DFT results

At the HSE level, Li2CuBiS4 (lithium copper bismuth sulfide) (I-42m) shows a V/N of 21 Å3/atom.

According to rVV10, HfZr2S5Se (P3m1) has a calculated direct band gap of 0.997 eV.

According to mBEEF, intermetallic HfZrAu2Al2 (Amm2) has a V/N of 18 Å3/atom.

According to LAK, Cd4S3SeTe2Zn2 (C2) ((001) plane strained biaxially by -4.5%) has a calculated direct band gap of 1.428 eV.